formula & symmetry & case & method & remark & E_vac − E_VBM [eV] \\
\hline
SrMgZn2Si2 (strontium magnesium zinc silicide) & P-3m1, trigonal & (11-20) slab, 4.2 Å film & r2SCAN & - & 3.87 \\
ordered In0.8Al0.2N(010) slab & Cm, monoclinic & 3.4 Å film & r2SCAN & doubtful: the cells may differ in a second way, such as a distortion that only some of them made, so their differences needn't come from the stated change & 5.20 \\
wolframite-type NbGaO4(001) slab & - & 4.9 Å film & TM & - & 7.03 \\
NdY3S6 & P21/m & (100) surface, 10.3 Å film & PBEsol & - & 5.24 \\
Tl2MnSnCl6 (thallium manganese tin chloride) & R-3, rhombohedral & (11-20) slab, 11.1 Å film & BEEF-vdW & not the ground state & 5.66 \\
GaAgP2Se6 & P-31c, trigonal & 2D sheet, 2 layers & LDA & - & 5.60 \\
SnS2 & - & O substituting for S in a sheet, 1 in 24 & PBEsol & - & 6.68 \\
SrTcO3 & C2/m & (100) surface, 6.1 Å film & r2SCAN & - & 3.35 \\
Tl3Cd2I7 (thallium cadmium iodide) & Pbam, orthorhombic & (010) slab, 14.7 Å film & r2SCAN & - & 6.01 \\
ZnSiO3(010) slab & Pnc2, orthorhombic & 7.2 Å film & HSE06 & - & 7.70 \\
WMo2S6 & Cm & sheet, 2 layers & LDA & doubtful & 5.73 \\
Mg2C3 (magnesium carbide) & C2/m, monoclinic & (100) slab, 9.3 Å film & mBEEF & - & 4.32 \\
CdSnSb2 (cadmium tin antimonide) & - & slab model of the (110) surface, about 14 Å thick & PBEsol & - & 4.57 \\
SnZrBr6 & R-3 & (11-20) surface, 13.6 Å film & HISS & doubtful: the cells may differ in a second way, such as a distortion that only some of them made, so their differences needn't come from the stated change & 7.77 \\
Na4UO5 (sodium uranium oxide) & I4/m, tetragonal & (001) slab, 9.2 Å film & HSE06 & - & 4.97 \\
GaAl3PSb3 & R3m & (11-20) surface, 4.2 Å film & HSE06 & - & 5.73 \\